Computed values

compound & symmetry & system & functional & remark & result \\
\hline
substrate-free SnO2 film (tetragonal rutile, P42/mnm) with (100) orientation and 6 layers of cations & - & 2×1 cell, with 2 HF taken up on each face per 30 Å² cell & one-shot HSE06 on r²SCAN+rVV10 orbitals and geometries & not checked against measurements; sensitive to the arrangement of H; a one-shot gap may be too wide; the k-mesh can miss a band edge & electron affinity from the bulk CBM, averaged over both surfaces 6.45 eV \\
a 6-atom Mo cluster on Cu(111) & - & lowest form found, unreacted with the surface & RPBE & the same calculation in r2SCAN+rVV10 missed its lab check; a larger cell may hold a lower, longer shape; rests on an intact structure that is metastable against reacting with the surface & average adatom–adatom binding energy per atom of the cluster, isolated-adatom reference (positive = attractive) 1.89 eV; energy to remove one atom from the cluster as an isolated adatom 2.76 eV; excess energy per atom relative to the bulk metal 1.73 eV; cluster binding energy per atom with respect to atoms in vacuum (> 0 if bound) 3.92 eV; fragmentation energy into adsorbed clusters of 4 and 2 atoms 1.78 eV; fragmentation energy into adsorbed clusters of 3 and 3 atoms 1.73 eV \\
gas-phase reaction Ga(acnac) → Ga + acnac & - & acnac: 4-methylamino-3-penten-2-onato & ωB97M-V//PBE0-D3(BJ) & not checked against measurements & BDE_298 393.6 kJ/mol; ΔG (298 K, 1 bar) 349 kJ/mol; ΔG (500 K, 1 bar) 320 kJ/mol; ΔG (700 K, 1 bar) 290 kJ/mol \\
tetragonal (P42/nmc) ZrO2 with Y on 3.12% of the cation sites and Ta on 3.12% of the cation sites & - & stress-free, one quasi-random Zr30YTaO64 cell & r²SCAN+rVV10 & this method missed its lab check & energy referenced to the polar Pca21 structure 24.0 meV per formula unit \\
IGZO (InGaZnO4) & P2/m & v_O-Li_Zn, Ga and Zn ordered in rows, charge 0, spin 1/2, on the O site with 3 In and 1 Zn at a mean 2.12 Å, about Cs symmetry, nucleus: Ga with 5 O at 1.86 to 2.14 Å, 3.61 Å from the atom with the most spin, mean of 2 alike & DD-PBE0 on HSE06 geometries & this charge is never the stable one; the isotropic part lacks core polarization & A_iso(⁶⁹Ga) 59.8 MHz; anisotropic part (A∥ − a_iso)/2 of the ⁶⁹Ga hyperfine interaction 1.59 MHz \\
elementary step CH2C(CH)O* + * → CH2CCH* + O* on NiSi2(111) with Si termination & - & - & optB88-vdW//rev-vdW-DF2 & not checked against measurements & surface reaction energy ΔE, each adsorbate in its own cell 0.34 eV \\
gas-phase dissociative ionization e⁻ + Nb(NtBu)Br → Nb(NtBu) + Br⁺ + 2 e⁻ & - & - & B2GP-PLYP-D3(BJ)//ωB97X-D3(BJ) & not checked against measurements & 0 K thermochemical threshold energy 15.90 eV \\
one excess Ir atom in hydrogenated a-SiN at 20 at.% H & - & charge +3, Fermi level at mid-gap, mean over cells' lowest sites & PBEsol on r²SCAN geometries & not checked against measurements; the glass is a bond-switching model; the glass settled further in some cells & solution energy relative to bulk Ir 5.84 eV; E_sol vs. isolated Ir atom -2.53 eV \\
a-Si3N4 with coverages of 4.3 nm⁻² for F and 4.3 nm⁻² for NH & - & etch step (*N)2SiF2 + HF(g) + H2O(g) → (*N)SiF3 + *NH + H2O(g) (HF breaking the Si-N back bond, with H2O as the proton's relay; once the site has reacted with 1 HF), at the Si that starts bonded to F at 1.58, F at 1.58, N at 1.72 and N at 1.74 Å, whose 1.72 Å bond breaks, 1.16 nm² cell & RPBE//r²SCAN+rVV10 & not checked against measurements; a better way to the gas may need less; its edge-sharing tetrahedra may be unusually reactive; one patch of a glass that a learned potential made; one site of one small amorphous model; the surface is metastable, as it has a lower form & desorption energy of the gas-phase product 0.16 eV \\
5-coordinate surface site on α-AlF3(01-12) & - & ligand transfer F* + BCl3 → Cl* + BFCl2, which hands Cl to a top Al atom (originally bonded to 5 F), 1.92 nm² cell & transition-state theory on ωB97M-V//r²SCAN+rVV10 & r2SCAN+rVV10 missed its lab check on barriers; a lower path may exist; the products lie above the transition state; the saddle may be that of another motion & log10 of the first-order rate constant in s⁻¹ for reaction of the adsorbed reactant at 150 °C 7.5; log10 of the first-order rate constant in s⁻¹ for reaction of the adsorbed reactant at 250 °C 8.6; log10 of the first-order rate constant in s⁻¹ for reaction of the adsorbed reactant at 350 °C 9.3 \\
EtSH adsorbed on hydroxylated anatase TiO2(001), with 4.7 terminal OH per nm² & - & coverage 0.78 per nm², intact & r²SCAN+rVV10 & the real surface's reconstruction is left out & d_min(S_ads-Ti_surf) 2.73 Å \\
thermal ALD recipe for IrSi (pulse order: IrCl3, Si3H8) on IrSi(011) with Si surface termination (b < a < c cell) & - & doses: 10 Pa for 2 s then 100 Pa for 10 s, with 5 s purges & a mean-field microkinetic model on optB88-vdW//rev-vdW-DF2 (worse than guessing on published processes) & this model missed its lab check; growth from the precursor alone may be false; some by-products' volatility is assumed; saturation is unsure, as dense layers rebuild the surface & T_low of the atomic layer deposition window, scanned from 50 to 400 °C 150 °C; upper temperature limit of the ALD window (scanned from 50 to 400 °C) 150 °C \\